DFT results

We ran BEEF-vdW on rescaled rev-vdW-DF2 geometries on Sn in place of one W atom 1.5 Å below the W(100) surface (remark: the same calculation in rev-vdW-DF2 missed its lab check on pure metals) and found that its formation energy of substitutional Sn on the W site (relative to bulk solid α-Sn and W) is 1.49 eV and its ΔE_seg (this site minus the equivalent site at 4.6 Å depth) is -0.75 eV.
When splitting of chemisorbed CHNH into adsorbed CNH and a hydrogen adatom on Al-terminated Al3Ta(110) is calculated with optB88-vdW//rev-vdW-DF2 (remark: the same calculation in rev-vdW-DF2 missed its lab check), the activation energy from the adsorbed reactant is 1.53 eV.
When an m-Hf0.5Zr0.5O2 (001) slab in vacuum (P21/c, 6 cation layers) (ordered in alternate Hf and Zr planes, 1×2 simulation cell, zero adsorbate coverage) is calculated with one-shot HSE06 on r2SCAN+rVV10 orbitals and geometries (remark: not checked against measurements), the surface energy σ (mean of both faces) is 1.4 J/m², the relative energy with the bulk monoclinic (P21/c) phase set to zero is 394.7 meV per cation and the relative energy of the parent bulk polymorph, referenced to bulk monoclinic P21/c is 0.1 meV per cation.
We ran hybrid DFT (HSE06) on interstitial hydrogen in amorphous InGaZnO4 quenched at 3 K/ps (remark: a learned potential made the glass; the activation energy is too high, to judge by measurements) and found that its standard deviation among samples of the long-range migration barrier measured from the deepest site, charge +1 is 0.18 eV.
We ran rev-vdW-DF2//r2SCAN+rVV10 on SiCl4 on α-quartz SiO2(0001) with a surface F density of 9.7 nm⁻² (molecular adsorbate, areal density 0.70 nm⁻²) (remark: not checked against measurements) and found that its adsorption energy E_ads (negative = exothermic) is -0.24 eV.
We ran DFT (r2SCAN) on wurtzite-type AlN with B substituting 16.7% of the cations in c-axis-oriented columns (supercell of Al40B8N48, σ_ij = 0 for all components) and found that its open-circuit longitudinal sound velocity along the c axis is 11.08 km s⁻¹.
We ran LC-ωPBE-D3(BJ)/SMD//B3LYP-D4 on the aqueous oxidation of the Si-Si bond of SiH2(OH)-Si(SiH3)2GeH3 (a cluster model of SiGe) by HO2⁻ (3 further explicit waters, etchant at 1 mol/L, multistep oxidation) (remark: this method missed its lab check) and found that its Δ‡G at 25 °C (greatest increase from the reactants or any preceding local minimum) is 38.2 kJ mol⁻¹ and its per-bond log10 TST rate (rate in s⁻¹) for 1 M etchant at T = 25 °C is 6.1.
When Pd interstitial at the (111) CTB in cubic silicon (space group Fd-3m, #227) (net charge 0 e) is calculated with r2SCAN (VASP) (remark: not checked against measurements), the defect–fault interaction energy at the energetically preferred fault site, negative if attractive is -0.073 eV.